Simulation summary

r2SCAN run on PtPd2Mg [#123] finished: N(E) within ~0.4 eV of E_F = 0.779 states/eV per atom
r2SCAN+rVV10 run on PbNi2Br6 [P-31m] (remark: doubtful) finished: electron effective mass m* = 1.91 m₀